Within r2SCAN, a freestanding 1.84 nm thick membrane with (110) surface orientation, made of Al2Cu in I4/mcm, no. 140 (17-layer slab, Al-terminated on both sides, outermost Al–Al interlayer spacing 1.35 Å before relaxation, transport along [001] at 300 K, projected onto atomic spheres) is found to have a share of the ballistic conductance (layer 1 from the top, Al) of 5.7 %, a share of the ballistic conductance (layer 2 from the top, Al) of 2.5 %, a share of the ballistic conductance (layer 3 from the top, Cu) of 13.0 %, a share of the ballistic conductance (layer 4 from the top, Al) of 2.3 %, a share of the ballistic conductance (layer 5 from the top, Al) of 5.5 % and a share of the ballistic conductance (layer 6 from the top, Al) of 2.8 %. Within r2SCAN, a freestanding 0.64 nm thick membrane with (100) surface orientation, made of Mo2N in I41/amd, no. 141 (3-layer slab at 300 K, current in the [010] direction, from site projections within atomic spheres) is found to have a share of the ballistic conductance (layer 1 from the top, Mo/N) of 39.5 % and a share of the ballistic conductance (layer 2 from the top, Mo/N) of 21.0 %. A freestanding 3.04 nm thick membrane with (110) surface orientation, made of AlNi in Pm-3m, no. 221 (15 atomic layers thick, top surface covered by an ordered fluorine overlayer at 8.6 atoms nm⁻², T = 300 K, current ∥ [001], from atomic-sphere projections) was studied in r2SCAN, where its share of the ballistic conductance (on the adsorbed F) equals 0.6 %, its share of the ballistic conductance (layer 1 from the top, Al/Ni) equals 6.9 %, its share of the ballistic conductance (layer 2 from the top, Al/Ni) equals 6.5 %, its share of the ballistic conductance (layer 3 from the top, Al/Ni) equals 5.7 %, its share of the ballistic conductance (layer 4 from the top, Al/Ni) equals 6.1 % and its share of the ballistic conductance (layer 5 from the top, Al/Ni) equals 6.3 %. A free-standing 1.12 nm thick (110) film of Mo in Im-3m (5 atomic layers, with 7.1 F atoms/nm² adsorbed in an ordered layer on the top face, 300 K, current along [1-1-1], by projection on atomic spheres) was studied in r2SCAN, where its share of the ballistic conductance (on the adsorbed F) equals 1.0 %, its share of the ballistic conductance (layer 1 from the top) equals 22.7 %, its share of the ballistic conductance (layer 2 from the top) equals 14.3 %, its share of the ballistic conductance (layer 3 from the top) equals 16.0 %, its share of the ballistic conductance (layer 4 from the top) equals 14.5 % and its share of the ballistic conductance (layer 5 from the top) equals 31.6 %. Within r2SCAN, a free-standing 1.86 nm thick (111) film of NiSi2 in Fm-3m (18 atomic layers, both faces Si-terminated and cut 0.78 Å above the next Ni layer, 300 K, current along [10-1], by projection on atomic spheres) is found to have a share of the ballistic conductance (layer 7 from the top, Si) of 2.6 %, a share of the ballistic conductance (layer 8 from the top, Ni) of 10.8 % and a share of the ballistic conductance (layer 9 from the top, Si) of 3.0 %. A free-standing 1.05 nm thick (110) film of RhAl in Pm-3m (5 atomic layers, with 8 N atoms/nm² adsorbed in an ordered layer on the top face, 300 K, current along [001], by projection on atomic spheres) was studied in r2SCAN (remark: magnetic here, unlike the bulk, perhaps spuriously; functionals differ widely on its moments; the adsorbed layer is unstable against desorbing as molecules), where its share of the ballistic conductance (on the adsorbed N) equals 8.2 %, its share of the ballistic conductance (layer 1 from the top, Al/Rh) equals 23.6 %, its share of the ballistic conductance (layer 2 from the top, Al/Rh) equals 13.5 %, its share of the ballistic conductance (layer 3 from the top, Al/Rh) equals 11.4 %, its share of the ballistic conductance (layer 4 from the top, Al/Rh) equals 15.7 % and its share of the ballistic conductance (layer 5 from the top, Al/Rh) equals 27.6 %. Within r2SCAN, a free-standing [100] nanowire (d = 0.8 nm) of WSi2 in I4/mmm, no. 139 (12 atoms per unit cell, composition W4Si8, T = 300 K, transport along the wire axis, projected onto atomic spheres) (remark: very sensitive to the Fermi level) is found to have a share of the ballistic conductance (on the undercoordinated atoms) of 97.0 %. Within r2SCAN, a freestanding 0.64 nm thick membrane with (110) surface orientation, made of AlIr in Pm-3m, no. 221 (3 atomic layers thick, top surface covered by an ordered chlorine overlayer at 7.9 atoms nm⁻², T = 300 K, current ∥ [001], from atomic-sphere projections) (remark: the adsorbed atoms are so close that they probably repel and overlap) is found to have a share of the ballistic conductance (on the adsorbed Cl) of 3.3 %, a share of the ballistic conductance (layer 1 from the top, Al/Ir) of 27.4 %, a share of the ballistic conductance (layer 2 from the top, Al/Ir) of 29.4 % and a share of the ballistic conductance (layer 3 from the top, Al/Ir) of 39.9 %. A freestanding 1.18 nm thick membrane with (111) surface orientation, made of ScAl3 in Pm-3m, no. 221 (5 atomic layers thick, top surface covered by an ordered fluorine overlayer at 3.5 atoms nm⁻², T = 300 K, current ∥ [10-1], from atomic-sphere projections) was studied in r2SCAN, where its share of the ballistic conductance (on the adsorbed F) equals 1.2 %, its share of the ballistic conductance (layer 1 from the top, Al/Sc) equals 21.5 %, its share of the ballistic conductance (layer 2 from the top, Al/Sc) equals 18.8 %, its share of the ballistic conductance (layer 3 from the top, Al/Sc) equals 16.2 %, its share of the ballistic conductance (layer 4 from the top, Al/Sc) equals 20.1 % and its share of the ballistic conductance (layer 5 from the top, Al/Sc) equals 22.3 %. A freestanding 3.06 nm thick membrane with (001) surface orientation, made of NiSi in Pnma, no. 62 (conduction along [010] at 300 K, partitioned by atomic-sphere projection weights, slab of 44 atomic layers cleaved to leave Si 0.59 Å above the underlying Ni plane on each face) was studied in r2SCAN (remark: a slightly lower magnetic state may exist), where its share of the ballistic conductance (layer 7 from the top, Ni) equals 3.5 %, its share of the ballistic conductance (layer 8 from the top, Si) equals 0.9 %, its share of the ballistic conductance (layer 9 from the top, Si) equals 0.8 %, its share of the ballistic conductance (layer 10 from the top, Ni) equals 3.2 %, its share of the ballistic conductance (layer 11 from the top, Ni) equals 3.4 % and its share of the ballistic conductance (layer 12 from the top, Si) equals 0.8 %. Within r2SCAN, a free-standing [100] nanowire (d = 1.27 nm) of Al in Fm-3m, no. 225 (longitudinal transport at 300 K, 32 atoms per period, from projections onto atom-centered spheres) is found to have a share of the ballistic conductance (on the undercoordinated atoms) of 68.0 %. Within r2SCAN, a freestanding 0.81 nm thick membrane with (111) surface orientation, made of RhSi in P213, no. 198 (12 atomic layers thick, different top and bottom surfaces, Rh outermost on top and cut 0.81 Å above the next Si layer, current flow along [10-1] at 300 K, from projections on atom-centered spheres) (remark: very sensitive to the Fermi level) is found to have a share of the ballistic conductance (layer 1 from the top, Rh) of 6.3 %, a share of the ballistic conductance (layer 2 from the top, Si) of 3.0 %, a share of the ballistic conductance (layer 3 from the top, Rh) of 15.8 %, a share of the ballistic conductance (layer 4 from the top, Si) of 0.6 %, a share of the ballistic conductance (layer 5 from the top, Rh) of 6.0 % and a share of the ballistic conductance (layer 6 from the top, Si) of 2.5 %.